formula	system	theory	remark	initial-state O 1s binding-energy shift (relative to its element's mean in the defect-free film) [eV]	initial-state O 1s binding-energy shift (relative to the same atom without the defect) [eV]
InGaZnO4 in the amorphous phase	O atom (bonded to 2 In, 1 Ga and 1 Zn; 3.46 Å from the defect) at an O vacancy holding one H (charge +1; as H on metal; the missing O was bonded to 2 In, 1 Ga and 1 Zn; nearest metals Ga at 2.0 Å, In at 2.3 Å, Zn at 2.3 Å, In at 2.4 Å and Zn at 3.3 Å)	r2SCAN	not checked against measurements; a learned potential made the glass; without the cell's charged background, about 0.2 eV higher per unit of positive charge; with the core hole its sign may differ	0.76	0.14